Computed values

compound & symmetry & system & method & result \\
\hline
rhombohedral In₆IrO₁₂ & R3̄ & at 300 K & r²SCAN & size of cubic forces relative to harmonic forces in per cent for classical thermal motion 15; four-phonon percentage of the total scattering rate of heat-carrying phonons 26; wave-like tunneling share of κ_L in percent 15 \\
cubic Ga₈As₇P & F4̄3m & at 300 K & r²SCAN & size of cubic forces relative to harmonic forces in per cent for classical thermal motion 16; four-phonon percentage of the total scattering rate of heat-carrying phonons 9 \\
trigonal CuGaSe₂ & P3m1 & at 300 K & r²SCAN & size of cubic forces relative to harmonic forces in per cent for classical thermal motion 23; four-phonon percentage of the total scattering rate of heat-carrying phonons 15; wave-like tunneling share of κ_L in percent 1 \\
tetragonal Ba₂ScO₃F & I4mm & at 300 K & r²SCAN & size of cubic forces relative to harmonic forces in per cent for classical thermal motion 14; four-phonon percentage of the total scattering rate of heat-carrying phonons 12; wave-like tunneling share of κ_L in percent 7 \\
triclinic InGa₃O₆ & P1̄ & at 600 K & r²SCAN & size of cubic forces relative to harmonic forces in per cent for classical thermal motion 21; four-phonon percentage of the total scattering rate of heat-carrying phonons 9; wave-like tunneling share of κ_L in percent 12 \\
monoclinic Hf₂TiS₆ & C2/m & at 300 K & r2SCAN+rVV10 & size of cubic forces relative to harmonic forces in per cent for classical thermal motion 17; four-phonon percentage of the total scattering rate of heat-carrying phonons 13; wave-like tunneling share of κ_L in percent 6 \\
Ti3Ni4Sb4 & I-42m & at 600 K & r²SCAN & size of cubic forces relative to harmonic forces in per cent for classical thermal motion 20; four-phonon percentage of the total scattering rate of heat-carrying phonons 4; wave-like tunneling share of κ_L in percent 3 \\
Mn2CrSbO6 & P21/c & at 300 K & r2SCAN+U & size of cubic forces relative to harmonic forces in per cent for classical thermal motion 15; four-phonon percentage of the total scattering rate of heat-carrying phonons 21; wave-like tunneling share of κ_L in percent 13 \\